Task: estimate the DFT-r2SCAN result for cubic Sr2Ru3O9 (#197).
Answer: mass per unit volume 5.44 g/cm³, energy relative to competing phases 10 meV/atom, cohesive energy of the solid 5.23 eV atom⁻¹ and Fermi-level density of states 0.34 per eV per atom

Q: What does HSEsol give for CdTe (Pbca)?
A: The magnetization M is 0.0 μ_B/atom.

Task: estimate the r²SCAN+rVV10 result for Ni2Cr2Se5 (C2/m).
Answer: volume 18 Å3/atom

Q: What does DFT-r2SCAN give for tetragonal Ac2MoO6 (#142)?
A: The mass per unit volume is 7.28 g/cm³, the energy relative to competing phases is -98 meV/atom and the cohesive energy of the solid is 6.47 eV atom⁻¹.